## 4H-silicon carbide [No. 186], vacancy–fluorine defect pair (Va<sub>Si</sub>–F<sub>C</sub>), charge-state-specific ground-state geometry
r2SCAN results
remark: not checked against measurements
relaxation volume ΔV<sub>rel</sub> of the 0 charge state: 3.6 Å^3
formation energy sensitivity to equibiaxial tensile strain in the (001) plane for the defect with charge 0, ∂E<sub>form</sub>/∂ε: -55 meV/%
lowest slope of formation energy vs. tensile strain among defect orientations, uniaxial stress along [100], charge 0: -44 meV/%
strain sensitivity of the defect formation energy under [100] uniaxial tensile stress, signed maximum over orientations (q = 0): 15 meV/%

## silicon (Si), oxygen–zinc defect pair (O<sub>i</sub>–Zn<sub>Si</sub>), charge-state-specific ground-state geometry
r2SCAN results
remark: the pair may not be bound
relaxation volume of the defect with charge -2, electron chemical potential at the VBM: 11.8 Å^3
relaxation volume in charge state -2 with the Fermi level at the conduction band minimum: 17.4 Å^3
lower bound over defect orientations of the formation energy change per unit tensile biaxial strain in the (001) plane, charge -2, Fermi level at VBM: -93 meV/%
maximum dE_f/dε over defect orientations for biaxial tensile strain in the (001) plane, q = -2, E<sub>F</sub> at the VBM: -84 meV/%
dE_f/dε for uniaxial stress ∥ [110] (ε > 0 in tension, q = -2, E<sub>F</sub> = E<sub>VBM</sub>, min. over orientations): -93 meV/%
max ∂E<sub>form</sub>/∂ε for [110] uniaxial stress, tension positive, maximum taken over orientations, charge state q = -2, ε<sub>F</sub> = VBM: 6 meV/%

## alpha-aluminium oxide [No. 167], hydrogen–vacancy defect pair (H<sub>i</sub>–Va<sub>Al</sub>), charge-state-specific ground-state geometry
HSEsol results
remark: the spin is unsure; not checked against measurements
relaxation volume ΔV<sub>rel</sub> of the 0 charge state: 3.0 Å^3

## HfO2 [Pca21], F on O's site next to a vacancy of Hf, in its lowest form at each charge
HSE06 results
remark: not checked against measurements
relaxation volume of the defect with charge -3, electron chemical potential at the VBM: 7.8 Å^3
relaxation volume in charge state -3 with the Fermi level at the conduction band minimum: 3.6 Å^3
dΔE_f/dε for (001) in-plane biaxial strain (positive in tension), q = -3, ε<sub>F</sub> = 0 at the VBM: -91 meV/%
strain derivative of the defect formation energy under uniaxial tension along [100], charge state -3, Fermi level at the VBM: 19 meV/%

## wurtzite AlN [P63mc], Si on Al's site next to Si on Al's site, in its lowest form at each charge
HSE06 results
remark: the pair may not be bound; not checked against measurements
relaxation volume of the defect with charge +2, electron chemical potential at the VBM: -6.2 Å^3
relaxation volume in charge state +2 with the Fermi level at the conduction band minimum: 7.8 Å^3
dΔE_f/dε for (001) in-plane biaxial strain (positive in tension), q = +2, ε<sub>F</sub> = 0 at the VBM: 330 meV/%
dE_f/dε for uniaxial stress ∥ [100] (ε > 0 in tension, q = +2, E<sub>F</sub> = E<sub>VBM</sub>, min. over orientations): 117 meV/%
max ∂E<sub>form</sub>/∂ε for [100] uniaxial stress, tension positive, maximum taken over orientations, charge state q = +2, ε<sub>F</sub> = VBM: 118 meV/%